Calculated properties

free-standing (100) slab of polar orthorhombic (Pca21) ZrO$_2$ with 6 cation layers, polar axis: c, in-plane lattice: relaxed, reference area: as cut, adsorbates: none; HSE06 on r²SCAN+rVV10 geometries (remark: not checked against measurements); parent bulk phase energy with the monoclinic (P21/c) bulk set to zero: 62.7 meV per cation
slab model of the tetragonal HfO$_2$ (001) surface (P42/nmc, free-standing, 6 cation layers), hkl in the 3.6 × 3.6 × 5.2 Å cell setting, 3 H$_2$O/25 Å² adsorbed on each face; LDA on r²SCAN+rVV10 geometries (remark: not checked against measurements); parent bulk phase energy with the monoclinic (P21/c) bulk set to zero: 114.6 meV per cation
free-standing (011) slab of polar orthorhombic (Pca21) Hf$_{0.5}$Zr$_{0.5}$O$_2$ with 8 cation layers, polarization along the c axis, alternating Hf/Zr layers, OH⁻ added to the positive side and H⁺ to the negative side, 2 of each per 37 Å² surface cell; r²SCAN+rVV10 (remark: not checked against measurements); parent bulk phase energy with the monoclinic (P21/c) bulk set to zero: 38.7 meV per cation